First-principles data

Formula	Space group	Case	Method	2-atom average of the O net atomic charge (Bader) at 3.1 Å from the defect center [e]	2-atom average of the O net atomic charge (Bader) at 3.2 Å from the defect center [e]	Bader charge on a single O atom at 3.3 Å from the defect centre [e]	Bader charge on a single O atom at 3.5 Å from the defect centre [e]	Bader charge on a single O atom at 3.9 Å from the defect centre [e]	Bader charge on a single O atom at 4.0 Å from the defect centre [e]
monoclinic HfO2	P21/c	La on Hf's site next to Sn on Hf's site, charge -1	r²SCAN	-1.35	-1.29	-1.32	-1.34	-1.34	-1.35